When the band of the skeletal bend at CH bonded to two C and Hf (the lower in wavenumber of 2 such; 2 modes per cell) at the reacting site after the step O-Hf(C5H5)(NMe2)2* → O-HfH(C5H5)(NMe2)* + MeN=CH2 (earlier: HfCp(NMe2)3 binds at O-H and loses NMe2 as HNMe2) on α-cristobalite SiO₂(101) surface with 4.9 single silanol groups per nm² (simulation cell of 1.6 nm²) is calculated with rev-vdW-DF2 (remark: such values missed their lab check in r2SCAN+rVV10; the product may have lower forms), the harmonic freq. (intensity-weighted avg.) is 607 1/cm.